| Crystal | Symmetry | System | Theory | Remark | E$_{surf}$ [J/m2] |
|---|---|---|---|---|---|
| Sc2Ru3Al | Cmmm | (010) surface, 19.7 Å film | LDA | doubtful: it includes the strain energy of another functional's geometry | 2.34 |
| Nb$_{3}$Ni$_{5}$Sb$_{5}$ | C2 | (100) face, 13.8 Å thin film | GGA-PBEsol | - | 1.78 |
| La$_{6}$PAs$_{5}$ | C2/m | (010) face, 19.4 Å thin film | GAM | doubtful: it includes the strain energy of another functional's geometry | 0.91 |
| Hf$_{2}$CSb | P6$_{3}$/mmc | (11$\bar{2}$0) face, 5.1 Å thin film | r²SCAN | - | 1.84 |
| C40 NbSi$_{2}$ | P6$_{2}$22 | (0001) face, 6.6 Å thin film | LDA | doubtful: it includes the strain energy of another functional's geometry | 2.60 |
| Nb$_{8}$Ni | I4/mmm | (100) face, 14.3 Å thin film | HSE06 | doubtful: it includes the strain energy of another functional's geometry | 2.69 |
| TiCo | Cmcm | (001) face, 7.9 Å thin film | LDA | doubtful: it includes the strain energy of another functional's geometry | 2.61 |
| Sr2Sc2O5 | C2/m | (110) surface, 7.7 Å film | HSE06 | - | 1.03 |
| PtSn$_{4}$ | P4/nbm | (100) face, 9.7 Å thin film | PET-OMAD-S (machine-learned potential) | - | 0.84 |
| CaSnO$_{3}$ | R$\bar{3}$ | (11$\bar{2}$0) face, 8.3 Å thin film | rigid-ion Morse (force field) | - | 1.68 |
| YNi$_{4}$GaAl$_{2}$ | R$\bar{3}$m | (11$\bar{2}$0) face, 10.0 Å thin film | GGA-PBEsol | - | 1.75 |
| HfN | P6$_{3}$/mmc | (11$\bar{2}$0) face, 6.3 Å thin film | r²SCAN | - | 2.63 |